| compound | case | functional | remark | infrared intensity (per cell, field normal to the surface) [km/mol] |
|---|---|---|---|---|
| α-cristobalite SiO2(101) surface with 4.9 single silanol groups per nm² | band of the symmetric Mo-Cl stretch of Cl bonded to Mo (one mode per cell) at the reacting site before the step O-MoCl4* + N2H4 → O-MoCl3(NHNH2)* + HCl (earlier: MoCl5 binds at O-H and loses Cl as HCl), 1.6 nm² cell | rev-vdW-DF2 | not checked against measurements | 14 |
| clean (111) surface of iridium | band of the bend of SiH bonded to three Ir (the lower in wavenumber of 2 such; one mode per cell) at the reacting site after the step SiH2Cl* → SiH2* + Cl* (earlier: SiH2Cl2 dissociates at its bond to Cl), 1.0 nm² cell | rev-vdW-DF2 | not checked against measurements; one H had left the Si atom beforehand, which the equation doesn't show; the product may have lower forms | 0.0 |